At the r2SCAN+rVV10 level, H2 adsorbed on a full inhibitor layer of pivalic acid (bound by tBuCOOH → C5H9O2* + ½ H2; 3.8 per nm²) on bare Ru(0001) slab (1.57 nm² cell) (remark: a bond of the adsorbed molecule is much longer than in the gas) shows an adsorption-induced dipole moment per cell, positive if its positive end points away from the surface of 0.04 e Å, a ΔΦ of -0.05 eV, a zero-point correction to the adsorption energy, ΔE_ZPE of 0.11 eV and a harmonic-limit adsorption entropy at 250 °C, 1 bar of -114 J/(mol K).
According to r2SCAN+rVV10, H2 adsorbed on amorphous WO3 with 4.1 OH per nm² (a model of tungsten's native oxide), carrying the product of O-H* + RuCp2 → O-Ru(C5H5)* + CpH (1.46 nm² cell) (remark: one patch of a glass that a learned potential made; the precursor's own reaction is doubtful) has an adsorption-induced dipole moment per cell, positive if its positive end points away from the surface of -0.01 e Å, a zero-point correction to the adsorption energy, ΔE_ZPE of 0.04 eV and a harmonic-limit adsorption entropy at 250 °C, 1 bar of -60 J/(mol K).
According to r2SCAN+rVV10, bis(ethylcyclopentadienyl)ruthenium adsorbed on clean (110)-oriented NiAl surface (0.92 nm² cell) (remark: crowded by its periodic images) has an adsorption-induced dipole moment per cell, positive if its positive end points away from the surface of 0.32 e Å, a ΔΦ of -0.64 eV, a zero-point correction to the adsorption energy, ΔE_ZPE of -0.03 eV and a harmonic-limit adsorption entropy at 250 °C, 1 bar of -172 J/(mol K).
At the r2SCAN+rVV10 level, MoO2Cl2 adsorbed on hydroxylated rutile SnO2(110), with 4.7 terminal OH and 4.7 bridging OH per nm² (1.29 nm² cell) (remark: sensitive to the slab's thickness) shows an adsorption-induced dipole moment per cell, positive if its positive end points away from the surface of -0.66 e Å, a zero-point correction to the adsorption energy, ΔE_ZPE of 0.02 eV and a harmonic-limit adsorption entropy at 250 °C, 1 bar of -185 J/(mol K).
At the r2SCAN+rVV10 level, MoOCl4 adsorbed on hydroxylated wurtzite ZnO(0001), with 5.6 bridging OH per nm² (1.08 nm² cell) (remark: a lower, reacted state exists; includes a rearrangement of the surface; the polar slab has an unscreened field) shows an adsorption-induced dipole moment per cell, positive if its positive end points away from the surface of -1.71 e Å and a zero-point correction to the adsorption energy, ΔE_ZPE of 0.08 eV.
According to r2SCAN+rVV10, H2O adsorbed on a full inhibitor layer of (dimethylamino)trimethylsilane (bound by SiMe3(NMe2) → SiC5H14N* + ½ H2; 2.0 per nm²) on bare Co(0001) slab (1.47 nm² cell) has an adsorption-induced dipole moment per cell, positive if its positive end points away from the surface of -0.16 e Å, a ΔΦ of 0.19 eV, a zero-point correction to the adsorption energy, ΔE_ZPE of 0.05 eV and a harmonic-limit adsorption entropy at 250 °C, 1 bar of -118 J/(mol K).
According to r2SCAN+rVV10, MoF6 adsorbed on Si0.5Ge0.5(100), with OH on each dimer's Si and H on its Ge, on alternate sides of the row (1.22 nm² cell) (remark: an electron probably moves on adsorption; one random arrangement of the alloy) has an adsorption-induced dipole moment per cell, positive if its positive end points away from the surface of -1.08 e Å, a zero-point correction to the adsorption energy, ΔE_ZPE of 0.00 eV and a harmonic-limit adsorption entropy at 250 °C, 1 bar of -148 J/(mol K).
At the r2SCAN+rVV10 level, H2 adsorbed on amorphous Si3N4 with 4.3 NH2 and 4.3 NH per nm², carrying the product of RuCpEt(CO)2 → RuC9H10O2* (with new covalent bonds) (1.16 nm² cell) (remark: one patch of a glass that a learned potential made; the reference surface relaxed to a lower form; the slab has a lower form) shows an adsorption-induced dipole moment per cell, positive if its positive end points away from the surface of -0.03 e Å, a zero-point correction to the adsorption energy, ΔE_ZPE of 0.05 eV and a harmonic-limit adsorption entropy at 250 °C, 1 bar of -77 J/(mol K).